r2SCAN+rVV10 predicts that the reaction NH2N(CH3)2(g) → NH2* + N(CH3)2* (dissociative adsorption; NH2 goes to the N atom and N(CH3)2 to the Ga atom) at two top atoms that face each other across a trough (bare Ga and bare N) on clean GaN (10-10) facet (surface cell area 1.32 nm²) has a product-state bond length of the newly formed N–N bond of 1.50 angstrom and a new N-Ga bond length in the product of 1.90 angstrom.